Computed values

crystal  space group  theory  bulk modulus B [GPa]
ZnAl5  P4/mmm  r2SCAN meta-GGA  92